| crystal | space group | theory | mixing energy relative to AgCuAl2Se4 and AgCuGa2Se4 in the Amm2 structure [meV atom⁻¹] |
|---|---|---|---|
| AgCuAlGaSe4 | Pm | B1WC | 0.621 |